Relaxed structures from a DFT study of Mg on C's site next to Si on C's site in C (Fd-3m)

They can include metastable forms, forms that only their symmetry keeps from distorting, and reference structures, such as a clean host or a free molecule. Many lattices were held, and may come from another functional. Learned potentials proposed many of the starting structures, and made any amorphous part.

A supercell with the defect (214 C, 1 Mg and 1 Si atoms), relaxed in r2SCAN:
216
Lattice="0 0 10.6793 0 -10.6793 0 10.6793 0 0" pbc="T T T"
C 4.039 -6.706 0.189
C 0.439 -10.241 0.444
C 4.005 -10.237 0.433
C 7.572 -10.239 0.438
C 2.215 -8.457 0.434
C 5.815 -8.481 0.406
C 9.326 -8.47 0.438
C 0.393 -6.721 0.426
C 7.57 -6.672 0.433
C 5.79 -4.882 0.434
C 9.345 -4.895 0.447
C 4.054 -3.06 0.425
C 7.574 -3.106 0.444
C 2.228 -1.333 0.447
C 5.803 -1.314 0.438
C 9.349 -1.337 0.449
C 0.46 -3.127 0.473
Si 2.475 -5.142 0.695
C 4.95 -7.617 1.24
C 3.1 -9.354 1.32
C 6.686 -9.353 1.323
C 10.208 -9.365 1.335
C 1.248 -7.608 1.337
C 8.448 -7.565 1.33
C 6.687 -5.767 1.32
C 10.217 -5.784 1.337
C 8.458 -3.996 1.335
C 4.94 -3.915 1.337
C 3.117 -2.205 1.337
C 6.698 -2.196 1.335
C 10.235 -2.223 1.342
C 1.329 -0.445 1.335
C 4.898 -0.435 1.33
C 8.457 -0.445 1.335
C 1.303 -3.97 1.451
Mg 3.746 -6.413 1.966
C 2.213 -10.237 2.224
C 5.786 -10.229 2.218
C 9.331 -10.24 2.225
C 0.397 -8.49 2.224
C 3.989 -8.492 2.208
C 7.562 -8.453 2.218
C 5.825 -6.656 2.208
C 9.332 -6.674 2.226
C 7.57 -4.88 2.224
C 5.823 -3.064 2.224
C 9.338 -3.105 2.234
C 0.438 -1.326 2.234
C 4.007 -1.32 2.226
C 7.573 -1.319 2.225
C 1.969 -6.703 2.256
C 0.393 -4.873 2.273
C 4.036 -4.636 2.257
C 2.205 -3.06 2.273
C 1.309 -9.359 3.117
C 4.89 -9.342 3.11
C 8.445 -9.343 3.114
C 6.674 -7.557 3.11
C 10.209 -7.57 3.123
C 8.448 -5.777 3.118
C 6.692 -3.976 3.117
C 10.202 -3.994 3.142
C 1.327 -2.19 3.142
C 4.902 -2.196 3.123
C 8.455 -2.212 3.119
C 3.11 -0.435 3.118
C 6.676 -0.433 3.114
C 10.224 -0.443 3.119
C 3.021 -7.617 3.17
C 1.248 -5.784 3.161
C 4.95 -5.688 3.17
C 3.117 -3.915 3.16
C 0.431 -10.239 4.011
C 3.998 -10.229 4.005
C 7.56 -10.227 4.003
C 2.186 -8.481 4.034
C 9.329 -8.454 4.007
C 5.776 -8.443 3.995
C 0.397 -6.671 4.042
C 3.988 -6.655 4.044
C 7.561 -6.665 4.005
C 2.214 -4.881 4.01
C 5.814 -4.853 4.034
C 9.326 -4.886 4.023
C 0.436 -3.103 4.019
C 4.004 -3.064 4.042
C 7.572 -3.098 4.011
C 2.218 -1.314 4.023
C 5.788 -1.317 4.007
C 9.342 -1.329 4.01
C 3.104 -9.352 4.905
C 6.669 -9.336 4.889
C 10.223 -9.344 4.897
C 1.308 -7.564 4.912
C 4.89 -7.557 4.894
C 8.445 -7.561 4.896
C 3.1 -5.767 4.907
C 6.685 -5.771 4.905
C 10.208 -5.782 4.918
C 1.328 -3.995 4.903
C 4.897 -3.976 4.912
C 8.452 -3.996 4.906
C 3.115 -2.196 4.918
C 6.677 -2.211 4.897
C 10.231 -2.219 4.906
C 1.329 -0.439 4.906
C 4.894 -0.433 4.896
C 8.451 -0.439 4.896
C 2.218 -10.239 5.792
C 5.783 -10.227 5.779
C 9.34 -10.234 5.786
C 0.431 -8.459 5.791
C 3.998 -8.453 5.781
C 7.56 -8.45 5.779
C 2.213 -6.672 5.79
C 5.786 -6.665 5.781
C 9.331 -6.672 5.793
C 0.439 -4.891 5.793
C 4.005 -4.88 5.79
C 7.572 -4.885 5.792
C 2.224 -3.106 5.793
C 5.792 -3.098 5.791
C 9.347 -3.11 5.795
C 0.443 -1.334 5.795
C 4.005 -1.319 5.793
C 7.567 -1.328 5.786
C 1.329 -9.353 6.672
C 4.894 -9.343 6.665
C 8.451 -9.343 6.671
C 3.11 -7.565 6.668
C 6.675 -7.561 6.665
C 10.224 -7.566 6.675
C 1.329 -5.782 6.678
C 4.898 -5.777 6.668
C 8.457 -5.782 6.677
C 3.115 -3.996 6.678
C 6.686 -3.996 6.672
C 10.238 -4.003 6.686
C 1.336 -2.226 6.686
C 4.899 -2.211 6.675
C 8.459 -2.221 6.679
C 3.115 -0.445 6.677
C 6.676 -0.439 6.671
C 10.233 -0.447 6.679
C 2.219 -8.47 7.546
C 5.787 -8.454 7.549
C 5.803 -4.886 7.546
C 0.443 -10.242 7.566
C 4.005 -10.24 7.551
C 7.567 -10.234 7.56
C 9.342 -8.458 7.561
C 0.438 -6.681 7.558
C 4.007 -6.674 7.552
C 7.573 -6.672 7.551
C 2.228 -4.895 7.565
C 9.349 -4.896 7.569
C 0.454 -3.121 7.58
C 4.014 -3.105 7.558
C 7.575 -3.11 7.566
C 2.229 -1.337 7.569
C 5.791 -1.329 7.561
C 9.35 -1.337 7.569
C 3.115 -9.365 8.428
C 6.677 -9.344 8.443
C 1.327 -7.589 8.422
C 4.903 -7.57 8.429
C 8.455 -7.566 8.444
C 3.117 -5.784 8.438
C 6.698 -5.782 8.428
C 4.922 -3.994 8.422
C 4.899 -0.442 8.444
C 10.231 -9.353 8.451
C 10.235 -5.789 8.455
C 1.35 -4.017 8.474
C 8.466 -4.003 8.458
C 3.122 -2.223 8.455
C 6.686 -2.219 8.451
C 10.243 -2.231 8.463
C 1.336 -0.453 8.458
C 8.459 -0.447 8.453
C 2.224 -10.241 9.338
C 5.792 -10.239 9.33
C 9.347 -10.242 9.342
C 0.436 -8.466 9.335
C 4.004 -8.49 9.296
C 7.572 -8.459 9.33
C 2.206 -6.721 9.293
C 5.823 -6.671 9.296
C 9.338 -6.681 9.337
C 4.054 -4.873 9.293
C 7.574 -4.891 9.338
C 5.799 -3.103 9.335
C 4.014 -1.326 9.337
C 7.575 -1.334 9.342
C 0.46 -4.92 9.36
C 2.253 -3.127 9.36
C 9.36 -3.121 9.353
C 0.454 -1.348 9.353
C 3.117 -7.607 10.148
C 4.94 -5.784 10.148
C 1.329 -9.351 10.228
C 4.897 -9.359 10.208
C 8.451 -9.353 10.228
C 6.692 -7.564 10.208
C 10.202 -7.589 10.226
C 1.304 -5.899 10.204
C 8.458 -5.782 10.228
C 3.232 -3.971 10.203
C 6.683 -3.996 10.228
C 10.254 -4.017 10.25
C 1.35 -2.242 10.25
C 4.922 -2.19 10.226
C 8.466 -2.226 10.235
C 10.238 -0.453 10.235
C 3.115 -0.445 10.228
C 6.686 -0.439 10.228
